Calculated properties

compound & symmetry & system & theory & total magnetic moment per atom [μB per atom] \\
\hline
CuFe$_3$ & P4/mmm & on the lattice of Fe3Ir & BEEF-vdW & 1.96 \\